Computed values

crystal & space group & case & expt. & method & remark & result \\
\hline
cubic LaY$_{3}$Al$_{4}$O$_{12}$ & Im$\bar{3}$m & - & - & SevenNet-0+D3(BJ) (machine-learned potential) & - & average volume per atom 10 Å³/atom \\
hexagonal TaMoTe$_{4}$ & P$\bar{6}$m2 & neutral Mo-on-Te antisite (next to 3 Mo), cell size N$_{atoms}$ = 24 & - & PBE & - & density of states within about 0.4 eV of the Fermi energy 0.592 states/eV per atom \\
Fe & Fm-3m & (001) surface, 13.6 Å film & Fe (phase not stated): mean surface energy 2.1 J/m² (generally measured just below melting point) & PET-MAD-S 1.6 (machine-learned potential) & - & γ$_{surf}$ 3.6 J/m2 \\
cubic Ti$_{4}$Ni$_{3}$PtSi$_{4}$ & P$\bar{4}$3m & - & - & PBEsol & - & calculated VBM–CBM gap 0.5 eV \\
rhombohedral GeSb$_{2}$Se$_{2}$Te$_{2}$ & R3m & 2D sheet, 2-layer stack & - & HSE06 & doubtful: the step to a band edge, which was taken from another method's bands, may not hold here & workfunction 3.9 eV \\
trigonal CdNiO$_{2}$ & P3m1 & - & - & LDA & - & magnetic moment 0.5 μB per atom \\
trigonal CdZn$_{5}$O$_{6}$ & P3m1 & Ni atom occupying a Zn lattice site (site 1 of 5), 1/15 substitution & - & PBE & - & substitution energy E$_{sub}$ 2.2 eV \\
rhombohedral ordered AlP$_{0.8}$As$_{0.2}$ & R3m & - & - & PBEsol+D3(BJ) & - & calculated VBM–CBM gap 1.2 eV \\
rhombohedral PbSnSTe & R3m & neutral S vacancy, cell size N$_{atoms}$ = 28 & - & HSE06@PBE & - & calculated widest DOS gap near the Fermi level E$_{F}$ 0.425 eV; calculated occupied-unoccupied gap 0.425 eV \\
tetragonal CaPd$_{2}$Si$_{2}$(100) surface & I4/mmm & 8.3 Å thick & - & PBEsol & - & γ$_{surf}$ 1.3 J/m2 \\
monoclinic ordered Hg$_{0.4}$Zn$_{0.6}$S$_{0.4}$Se$_{0.6}$ & Cm & neutral Hg vacancy (next to 1 S and 3 Se), cell size N$_{atoms}$ = 30 & - & PBE & doubtful & net μ$_{spin}$ per cell 0.211 μ_B; largest on-site spin moment 0.034 μ_B \\
rock-salt PbTe & Fm-3m & (001) surface, 9.7 Å film & PbTe (Fm-3m): ionisation energy 5 eV (photoemission threshold) & WC & - & ionization energy 4.5 eV \\
TaTiSi2 & Cmmm & (100) surface, 7.1 Å film & - & PBE & - & mean nearest-neighbour distance 2.587 angstrom; film thickness measured between the outermost atomic centers 5.463 angstrom; shortest interatomic distance 2.535 angstrom \\
CsCl-type CsI & Pm-3m & (110) surface, 16.5 Å film & - & PBE & - & mean nearest-neighbour distance 3.999 angstrom; film thickness measured between the outermost atomic centers 13.18 angstrom; shortest interatomic distance 3.964 angstrom \\
monoclinic Sc$_{2}$AlN$_{3}$(001) surface & C2/m & 11.8 Å thick & - & PBE & - & electron affinity (EA) 2.8 eV \\
CoFe & - & thin film exposing the (010) face, approximately 10 Å thick, {110} in cubic notation, with titanium replacing the outermost iron & - & LDA & - & density of states within about 0.2 eV of the Fermi energy 1.136 states/eV per atom; spin polarisation in the vicinity of the Fermi level -37.19 %; largest on-site spin moment 2.556 μ_B \\